When Ga2AlInAs3Sb [Cm, no. 8] (+1% biaxial strain in the (100) plane) is calculated with r²SCAN, the volume is 26.0 Å³ per atom.
When ScB4N5 [I-4m2, no. 119] is calculated with DFT-LDA, the density of states within about 0.2 eV of the Fermi level is 0.218 states/eV per atom.